* Rb2AuBi in Cmcm, no. 63: GGA-PBEsol mean atomic volume 38.2 Å3/atom
* Ti3NbC2N2 in R3m, no. 160, [11-20] axis strained uniaxially by -4.5%: GFN1-xTB (tight binding) mean atomic volume 8.8 Å3/atom
* CdSnMg2Te4 in I-4, no. 82: AM05 mean atomic volume 37.3 Å3/atom
* CuPt4Ni3 in I4/mmm, no. 139: GGA-PBEsol mean atomic volume 12.9 Å3/atom
* ZrV2C in Cmcm, no. 63: PET-OMat-S (machine-learned potential) mean atomic volume 12.9 Å3/atom
* CuB2GeO6 in R-3, no. 148: MACE-MPA-0 (machine-learned potential) mean atomic volume 9.0 Å3/atom
* TaNbN in Cm, no. 8, biaxially strained by -0.75% in the (001) plane: r²SCAN mean atomic volume 13.3 Å3/atom
* ZrWN2 in P-6, no. 174: PET-OMat-S (machine-learned potential) mean atomic volume 11.9 Å3/atom